[GAM] Ag12Zn3Ga (P4/mmm, no. 123), neutral Zn-on-Ag antisite defect (Zn_Ag) (site 1 of 5), pure-element reservoirs, 32-atom supercell (remark: doubtful: it includes the strain energy of another functional's geometry): formation energy = -0.2 eV
[HSE06] Ca2Pt3Zn (R-3m), neutral H interstitial, 24-atom cell, from the pure elements (remark: doubtful: it includes the strain energy of another functional's geometry): formation energy = 0.1 eV
[PBEsol] GaAl7As4Sb4 (R3), neutral Al vacancy (site 1 of 3), 32-atom cell, from the pure elements: formation energy = 1.6 eV
[PBEsol] Hf6MnZn5 (Immm), neutral Hf-on-Zn antisite (next to 8 Hf), 24-atom cell, from the pure elements: formation energy = 1.9 eV
[r2SCAN] La3SeS2 (P-3m1, no. 164), neutral S vacancy (V_S), pure-element reservoirs, 24-atom supercell: formation energy = 5.2 eV
[PET-OMat-S (machine-learned potential)] WTiSiGe3 (C2, no. 5), neutral W vacancy (V_W), pure-element reservoirs, 36-atom supercell: formation energy = 1.5 eV
[SevenNet-l3i5 (machine-learned potential)] RhAg7 (Fm-3m, no. 225), neutral Ag vacancy (V_Ag) (next to 12 Ag), 32-atom simulation cell, Ag-rich chemical potentials: formation energy = 0.6 eV
[r2SCAN+rVV10] ScTiN (Pnma, no. 62), neutral N vacancy (V_N), pure-element reservoirs, 24-atom supercell: formation energy = 5.0 eV